DFT results

formula  symmetry  system  theory  remark  result
alpha-cristobalite SiO2  P4_12_12, #92  +1% strain applied along the [001] axis  Tersoff (force field)  -  strain energy per atom 0.223 meV/atom; σ_uniaxial (tensile > 0) 0.477 GPa
ZrPtSi  Pnma, #62  under +5.4% shear between [001] and [010]  MACE-MPA-0 (machine-learned potential)  -  strain energy per atom 16.51 meV/atom; τ_shear 5.852 GPa
nitratine (NaNO3)  -  +0.75% (0001) biaxial strain  PBEsol  -  strain energy per atom 0.123 meV/atom; average in-plane stress (tensile positive) 0.474 GPa
Ca2TiSiO6  Fm-3m, #225  uniaxial [001] strain of +2.4%, laterally clamped  PET-OMat-S (machine-learned potential)  -  strain energy per atom 5.779 meV/atom; σ_uniaxial (tensile > 0) 7.034 GPa
CsRbFe4As4  Cmmm, #65  -3.6% (100) biaxial strain  LDA  doubtful: it includes the strain energy of another functional's geometry  strain energy per atom -12.92 meV/atom
ScInN2  R-3m, #166  -1.5% strain applied along the [0001] axis  r2SCAN  -  strain energy per atom 2.893 meV/atom; σ_uniaxial (tensile > 0) -5.116 GPa
MgHgSe2  R3m, #160  -0.8% (0001) biaxial strain  MACE-MPA-0 (machine-learned potential)  -  strain energy per atom 0.931 meV/atom; average in-plane stress (tensile positive) -0.649 GPa
AgCu4As3S4  Pm, #6  -0.75% (001) biaxial strain  PET-MAD-S 1.6 (machine-learned potential)  -  strain energy per atom 0.637 meV/atom; average in-plane stress (tensile positive) -0.707 GPa